Computed values

Crystal	System	Method	Remark	Core-level Si 2p3/2 binding energy (from the Fermi level, calibrated to one measured line) [eV]
bare (110) face of NiAl	Si atom (bonded to H and 3 C) of intact adsorbed SiHMe3, coverage 1.08 × 10¹⁴ cm⁻²	RPBE ΔSCF on r2SCAN+rVV10 geometries	its lab check passed, but had no case like this	100.19